* FeSi-type AlPd, +2% biaxial strain in the (001) plane: HSEsol lowest optical-branch frequency at the BZ center (negative for an imaginary mode) 122.3 cm⁻¹
* NaAgCd4Ga2Se8 (Pm): MACE-MPA-0+D3(BJ) (machine-learned potential) bulk modulus 44 GPa
* Sn6O (P-31m): GFN1-xTB (tight binding) mean atomic volume 18.1 Å³ per atom
* AuBa2As (R-3m): PET-OMAD-S (machine-learned potential) arithmetic mean of the Voigt and Reuss shear moduli 11.75 GPa, E_VRH 30.50 GPa, second-order elastic constant C11 50.99 GPa, second-order elastic constant C12 19.64 GPa, second-order elastic constant C13 22.89 GPa, second-order elastic constant C33 22.02 GPa
* PtCaSiN (P4/nmm): HISS+SOC density of electronic states g(E) within roughly 0.2 eV on either side of the Fermi level 0.164 states/eV per atom
* BiMg2CaAs (P3m1): HSE12s calculated lowest direct bandgap 1.160 eV
* SnCdCu2SeTe3 (Cm), -1.5% uniaxial strain along [010]: DFT-r2SCAN maximum first-shell Se–neighbour separation r_max 2.681 angstrom, average transverse strain 0.459 %
* AgPd7 (Fm-3m): HSE12s mean atomic volume 15.2 Å³ per atom